{"formula": "HfNb12O29", "sg": "I-4m2", "case": "(101) surface", "xc": "r2SCAN", "surface energy σ [J/m²]": 0.96}
{"formula": "La2 Ni1 P2 (10-13)", "sg": "P63/mmc, hexagonal", "case": "treated as non-magnetic", "xc": "r2SCAN", "surface energy σ [J/m²]": 1.07}